{"formula": "β-Si3N4(0001) with 6.0 NH2 and 6.0 NH per nm²", "case": "etch step (*N)2(*NH)Si(CH3) + HF(g) + H2O(g) → (*N)2SiF(CH3)···*NH2 + H2O(g) (HF adding across the Si-N back bond (to *NH), with H2O as the proton's relay), 1.50 nm² cell", "xc": "HSE06-D3(BJ)//r2SCAN+rVV10 with a ωB97M-V cluster correction", "remark": "not checked against measurements; a proton is already shared or passed in the adsorbed state", "E_coads (both molecules before reaction, negative when bound) [eV]": -1.20}
{"formula": "a-In-Zn-O (cation ratio In:Zn = 1:2)", "case": "O atom (bonded to 2 In and 1 Zn; to 3 In and 1 Zn without the defect; 3.85 Å from the defect) at interstitial H (charge +1; as a hydroxyl; nearest metals Zn at 2.4 Å, Zn at 2.5 Å, Zn at 2.5 Å, In at 2.6 Å and Zn at 2.6 Å)", "xc": "r2SCAN", "remark": "such values missed their lab check; a learned potential made the glass; the sign means little, as η is near 1", "¹⁷O quadrupolar coupling constant C_Q [MHz]": -2.15, "η (EFG)": 0.99}
{"formula": "gaseous LaH(OiPr)2", "case": "name: hydridodiisopropoxolanthanum", "xc": "binary-encounter-Bethe (BEB) theory on Hartree-Fock orbitals with an ωB97M-V threshold", "remark": "not checked against measurements", "rate coefficient for ionization by electron impact (Maxwell–Boltzmann distribution, k_BT_e = 2 eV) [m³/s]": 8.3e-16, "rate coefficient for ionization by electron impact (Maxwell–Boltzmann distribution, k_BT_e = 3 eV) [m³/s]": 5.7e-15, "rate coefficient for ionization by electron impact (Maxwell–Boltzmann distribution, k_BT_e = 5 eV) [m³/s]": 3.4e-14, "rate coefficient for ionization by electron impact (Maxwell–Boltzmann distribution, k_BT_e = 10 eV) [m³/s]": 1.7e-13}
{"formula": "2% biaxially compressed free-standing ML 2H-WS2 containing one Ta_W defect", "xc": "HSE06", "remark": "depends on the cell's size; a lower bound, as the guest's own compounds aren't counted; not checked against measurements", "E_f (q = 0, W-rich, μ_Ta = μ(bcc Ta)) [eV]": -0.28, "E_f (q = 0, S-rich, μ_Ta = μ(bcc Ta)) [eV]": -2.98}
{"formula": "a-Ga-Zn-O (cation ratio Ga:Zn = 1:1)", "case": "O atom (bonded to 1 Ga and 3 Zn; 3.04 Å from the defect) at an O vacancy (charge 0; the missing O was bonded to 2 Ga and 1 Zn; nearest metals Ga at 1.5 Å, Ga at 1.7 Å, Zn at 2.5 Å, Ga at 3.5 Å and Ga at 3.8 Å)", "xc": "LAK on r2SCAN geometries", "remark": "such values missed their lab check; a learned potential made the glass", "¹⁷O quadrupolar coupling constant C_Q [MHz]": 1.99}
{"formula": "hydroxylated monoclinic HfO2(-111), with 2.3 terminal OH and 2.3 bridging OH per nm²", "case": "surface Hf atom (bonded to 6 O, and to Cl of the adsorbate; 1.6 Å below the adsorbate-free surface's top heavy atom; one of 2 alike) beside intact adsorbed SOCl2, coverage 0.76 per nm²", "xc": "r2SCAN on r2SCAN+rVV10 geometries", "remark": "partly dissociated, with a bond stretched by over 18%; at best metastable, as a reacted form is lower", "Bader atomic charge q(Hf) in the electronic ground state [e]": 2.61, "Hf Bader charge (core-hole state, incl. hole charge) [e]": 2.74, "peak-to-peak variation of the initial-state hafnium 4f7/2 shift among like atoms [eV]": 0.11}
{"formula": "cubic ZnTe", "sg": "F-43m", "case": "O_i migration, path: the lowest for long-range travel, charge -2", "xc": "r2SCAN", "remark": "not checked against measurements", "migration barrier [eV]": 1.86, "migration volume ΔV_m = ∂E_m/∂P [Å^3]": -13.2, "strain derivative of the migration barrier for biaxial strain in the (001) plane (tensile positive), minimum over orientations [meV/%]": 25, "strain derivative of the migration barrier for biaxial strain in the (001) plane (tensile positive), maximum over orientations [meV/%]": 62, "(∂E_m/∂ε)_min over orientations, uniaxial stress along [110], tension positive [meV/%]": -45, "maximum strain derivative of the migration barrier over orientations, uniaxial stress along [110] (tensile strain positive) [meV/%]": 70}
{"formula": "HfZrO4", "sg": "Pc", "case": "Si on Hf's site next to W on Hf's site, polar orthorhombic phase, Hf and Zr in alternate (001) planes, charge +1, spin 1/2, about C1 symmetry, nucleus: W with 7 O at 1.87 to 2.36 Å, part of the defect and with the most spin", "xc": "DD-PBE0 on HSE06 geometries", "integrated spin magnetization in the atom's Voronoi volume [electrons]": 0.743}
{"formula": "an O vacancy near the interface of amorphous HfO2 on amorphous Al2O3", "case": "3.0 Å into the amorphous Al2O3 from interface 1, at a site bonded to 3 Al, Fermi level at the VBM of amorphous HfO2, against O2 molecules", "xc": "r2SCAN", "remark": "one site in one model; not checked against measurements", "E_form(q = 0) [eV]": 6.58}
{"formula": "Cl-passivated Ge(100)-(2×1), one Cl per dimer atom, with 0.8 O per nm² adsorbed", "case": "reaction O(g) → O(surface), A = 1.28 nm² per surface cell", "xc": "rev-vdW-DF2//r2SCAN+rVV10", "remark": "r2SCAN+rVV10 missed its lab check on metals; a rebuilt layer, which a real surface needn't reach", "mean energy of reaction for building up this coverage from zero [eV]": -5.47}
{"formula": "gaseous SbHBr", "case": "name: bromohydridoantimony", "xc": "binary-encounter-Bethe (BEB) theory on G0W0 levels//ωB97X-D3(BJ)", "remark": "not checked against measurements", "rate coefficient for ionization by electron impact (Maxwell–Boltzmann distribution, k_BT_e = 2 eV) [m³/s]": 5.6e-16, "rate coefficient for ionization by electron impact (Maxwell–Boltzmann distribution, k_BT_e = 3 eV) [m³/s]": 3.9e-15, "rate coefficient for ionization by electron impact (Maxwell–Boltzmann distribution, k_BT_e = 5 eV) [m³/s]": 2.1e-14, "rate coefficient for ionization by electron impact (Maxwell–Boltzmann distribution, k_BT_e = 10 eV) [m³/s]": 9e-14}
{"formula": "α-Al2O3", "sg": "R-3c", "case": "(Hf_Al + H_i) complex, charge +1, spin 1/2, about C1 symmetry, nucleus: O with 4 Al at 1.88 to 2.00 Å and 1 H at 2.03 Å, 2.03 Å from the atom with the most spin, mean of 2 alike", "xc": "HSE06", "remark": "this charge is never the stable one", "¹⁷O isotropic hyperfine coupling constant [MHz]": -24.0, "anisotropic ¹⁷O hyperfine coupling constant b (A∥ = a + 2b) [MHz]": -8.82, "¹⁷O quadrupole coupling constant [MHz]": 2.06, "quadrupole asymmetry parameter": 0.49, "integrated spin magnetization in the atom's Voronoi volume [electrons]": 0.047, "atomic s spin population ρ_s (PAW sphere) [electrons]": 0.003}
{"formula": "bond-breaking step HCHO* → CH2* + oxygen adatom on ruthenium (0001) with a preadsorbed CO density of 9.8 nm⁻²", "case": "lateral cell area: 1.02 nm²", "xc": "harmonic transition-state theory on r2SCAN+rVV10//rev-vdW-DF2", "remark": "the same calculation in rev-vdW-DF2 missed its lab check on clean surfaces' barriers", "log10 of the rate constant of the forward reaction in s⁻¹ at 200 °C": 2.1, "log10 of the rate constant of the forward reaction in s⁻¹ at 300 °C": 3.9, "log10 of the rate constant of the forward reaction in s⁻¹ at 400 °C": 5.1, "300 °C reverse rate constant per site at unit coverages, log10(k/s⁻¹)": -3.4}
{"formula": "SF6 on the bare copper (100) surface", "case": "adsorbed as the whole molecule, 0.99 per square nanometre", "xc": "r2SCAN+rVV10", "remark": "at best metastable, as a reacted form is lower in r2SCAN+rVV10", "shortest nonbonded distance from F of the adsorbed species to Cu of the substrate surface [Å]": 2.99, "maximum adsorption-induced S–F bond length change [Å]": 0.007}
{"formula": "wurtzite GaN", "sg": "P63mc", "case": "(Li_Ga + Mn_Ga) complex, charge -2, spin 2, about Cs symmetry, nucleus: Mn with 4 N at 1.85 to 2.04 Å, part of the defect and with the most spin", "xc": "HSE06", "remark": "not checked against measurements", "C_Q(⁵⁵Mn) [MHz]": -19.3, "quadrupole asymmetry parameter": 0.08}
{"formula": "Al(C2H5)2(acac)/Al-terminated Ni2Al3(10-11)", "case": "acac: acetylacetonate", "xc": "optB88-vdW//rev-vdW-DF2", "remark": "the same calculation in rev-vdW-DF2 missed its lab check", "adsorption energy E_ads (negative = bound) [eV]": -2.92, "ΔE_f [Al(s), CH4(g), H2O(g), H2(g) reference] [eV]": 2.92}
{"formula": "reaction CH3CHCH2* → CH2CHCH2* + H* on Si-terminated IrSi(011) (axes b < a < c) precovered with 5.1 Cl per nm²", "case": "lateral cell area: 1.57 nm²", "xc": "harmonic transition-state theory on RPBE//rev-vdW-DF2", "remark": "the layer rearranges into a higher form than its reference, and a lower one may exist; the reactant is unbound in this method, so this means little", "log10 of the rate constant of the forward reaction in s⁻¹ at 200 °C": 8.7, "log10 of the rate constant of the forward reaction in s⁻¹ at 300 °C": 9.5, "log10 of the rate constant of the forward reaction in s⁻¹ at 400 °C": 10.0}
{"formula": "zinc-blende GaAs", "sg": "F-43m", "case": "Ga on As's site next to O on As's site, charge 0, spin 1/2, about C1 symmetry, nucleus: Ga with 4 Ga at 2.37 to 2.50 Å, part of the defect and with the most spin", "xc": "HSE06", "remark": "the isotropic part lacks core polarization", "⁶⁹Ga principal hyperfine coupling constant (smallest in magnitude) [MHz]": 101, "gallium-69 hyperfine parameter along the principal axis of second-strongest coupling [MHz]": -133, "largest-magnitude principal value of the ⁶⁹Ga hyperfine tensor [MHz]": -137}
{"formula": "amorphous In-Ga-Zn oxide (In:Ga:Zn = 1:4:1)", "case": "Zn atom (bonded to 4 O at 1.90 to 2.00 Å), defect-free, quenched sample 6", "xc": "r2SCAN", "remark": "such values missed their lab check; a learned potential made the glass", "zinc-67 quadrupolar coupling C_Q [MHz]": -13.4, "η (EFG)": 0.73}
{"formula": "GaS multilayer of 4 layers stacked AbbA-CaaC-BccB-CbbC", "case": "site letters run upward through the stack, cations lowercase and anions uppercase", "xc": "optB86b-vdW", "remark": "not checked against measurements", "difference in mean electrostatic potential at the atomic sites (layer 2 minus layer 1, counted from the bottom) [mV]": 21.6, "difference in mean electrostatic potential at the atomic sites (layer 3 minus layer 2, counted from the bottom) [mV]": 16.1, "difference in mean electrostatic potential at the atomic sites (layer 4 minus layer 3, counted from the bottom) [mV]": -6.8}
{"formula": "hexagonal Hf", "sg": "P63/mmc", "case": "Ge dissolved", "xc": "PBEsol on r2SCAN geometries", "remark": "the same calculation in r2SCAN missed its lab check on differences between solutes", "equilibrium activation energy for diffusion by the vacancy mechanism, relative to its most stable site [eV]": 3.11}
{"formula": "cubic Mo3Si", "sg": "Pm-3n", "case": "randomly distributed substitutional Cl on Mo sites, 6.2 defects per 100 lattice sites, i.e. 8% of the Mo sublattice", "xc": "r2SCAN on PBEsol geometries", "remark": "many defects may have changed form on relaxing", "density of states at the Fermi level [states/(eV atom)]": 0.48}
{"formula": "non-crystalline In–Ga–Zn oxide with [In]:[Ga]:[Zn] = 5:1:6", "case": "Zn atom (bonded to 4 O at 1.90 to 2.00 Å), pristine structure from quench run 6", "xc": "HSE06 on r2SCAN geometries", "remark": "such values missed their lab check; a learned potential made the glass", "zinc-67 quadrupolar coupling C_Q [MHz]": -13.4}
{"formula": "InMe3 adsorbed on bare 4H-SiC(11-20)", "case": "coverage 0.93 per nm², reacted: split into InCH3 (on C and Si), CH3 (on Si) and CH3 (on C), 2 In-C bonds opened", "xc": "RPBE-D3//r2SCAN+rVV10", "remark": "the same calculation in r2SCAN+rVV10 missed its lab check; other products may be lower", "adsorption energy with surface reaction, referenced to the gas-phase molecule (exothermic negative) [eV]": -4.83}
{"formula": "a-Ga-Zn-O (cation ratio Ga:Zn = 1:2)", "case": "O atom (bonded to 2 Ga and 1 Zn; 3.56 Å from the defect) at an O vacancy with one H 3.8 Å away (charge -1; as H on metal; the missing O was bonded to 2 Ga and 1 Zn; the metals nearest to the vacant site are Zn at 1.7 Å, Ga at 1.8 Å, Zn at 2.1 Å, Zn at 2.4 Å and Zn at 2.8 Å)", "xc": "LAK on r2SCAN geometries", "remark": "such values missed their lab check; a learned potential made the glass; metals trap two of the electrons, and in HSE06 such forms are almost never as stable as charge +1", "¹⁷O quadrupolar coupling constant C_Q [MHz]": 3.20}
{"formula": "a-Ga-Zn-O (cation ratio Ga:Zn = 5:1)", "case": "O atom (bonded to 3 Ga; 2.77 Å from the defect) at interstitial H (charge -1; as H on metal; nearest metals Ga at 1.6 Å, Ga at 1.7 Å, Ga at 2.8 Å, Ga at 3.0 Å and Ga at 3.1 Å)", "xc": "HSE06 on r2SCAN geometries", "remark": "such values missed their lab check; a learned potential made the glass; usually not the lowest form at this charge", "¹⁷O quadrupolar coupling constant C_Q [MHz]": 2.60}
{"formula": "w-AlN", "case": "(Be_Al + V_N) complex, charge +2, atom: Al with 4 N at 1.82 to 2.22 Å, 2.6 Å from the defect", "xc": "r2SCAN", "ground-state q_Bader(Al) [e]": 2.37, "Δq_Bader(Al) relative to the pristine bulk [e]": -0.03}
{"formula": "o-ZrO2 (Pca2₁, polar)", "case": "(011) orientation, +2% biaxial strain, uniform P reversal, SA pathway (O across the cation planes) via Pbcm", "xc": "r2SCAN+rVV10", "remark": "this method missed its lab check; real films switch at far lower fields", "E_c (intrinsic, max. path slope, forward) [MV/cm]": 13.1, "intrinsic coercive field from the maximum slope of the switching path, backward [MV/cm]": 13.1}
{"formula": "bixbyite Y2O3", "case": "(Ca_Y + N_O) complex, lowest-energy configuration for each charge state", "xc": "DD-r2SCAN", "remark": "not checked against measurements", "trace of the relaxation volume tensor for q = +2, E_F at the VBM [Å^3]": 8.4, "relaxation volume in charge state +2 with the Fermi level at the conduction band minimum [Å^3]": 17.7}
{"formula": "cleavage of the Si–O bond by aqueous F⁻ in the Si(OH)2F-OSi(OH)3 cluster model of SiO2", "case": "1 M etchant, no further explicit water, associative path", "xc": "ωB97M-V/C-PCM//B3LYP-D4", "remark": "this method missed its lab check; with so few waters the separated reactants lie too high, so the etchant seems too reactive", "ΔG_RC relative to isolated reactants (T = 25 °C) [kJ mol⁻¹]": -69.1, "G(TS1) − G(separated reactants) for Si–F formation at 25 °C [kJ mol⁻¹]": -57.2, "Gibbs free energy change for forming the intermediate adduct from the separated reactants at 25 °C [kJ mol⁻¹]": -77.2, "Gibbs free energy of TS2 (Si–O bond cleavage with H transfer) relative to the separated reactants at 25 °C [kJ mol⁻¹]": -9.8, "Gibbs free energy of the product complex relative to the separated reactants at 25 °C [kJ mol⁻¹]": -44.0}
{"formula": "gas-phase reaction Sn(CH3)4 + CH3OH → Sn(CH3O)(CH3)3 + CH4", "xc": "PW6B95-D3(BJ)//ωB97X-D3(BJ)", "remark": "the same calculation in ωB97M-V missed its lab check on activation energies", "298 K activation enthalpy for the singlet channel measured from the separated-reactant asymptote [kJ mol⁻¹]": 131.0}
{"formula": "gas-phase dissociative electron attachment e⁻ + AsMe2(NEt2) → AsMe(NEt2) + CH3⁻", "xc": "r2SCAN-D4//ωB97X-D3(BJ)", "remark": "not checked against measurements", "0 K thermochemical threshold energy [eV]": 2.44}